Within rev-vdW-DF2, LiP₂VS₆ (P2/c) (remark: not the ground state) is found to have an average volume per atom of 19 Å³ per atom.
Within DFT (PBEsol), Ti₃IrCo₂ intermetallic (P-3m1) (under uniaxial strain of +2% in the [1-100] direction) is found to have a near-Fermi-level density of states (DOS, window half-width ≈ 0.4 eV) of 1.013 states/eV per atom, a spin polarisation near the Fermi level of 9.81 %, a maximum atom-resolved spin moment of 1.144 Bohr magnetons, an elastic strain energy of 3.003 meV atom⁻¹ and an axial stress under uniaxial loading (tensile positive) of 3.578 GPa.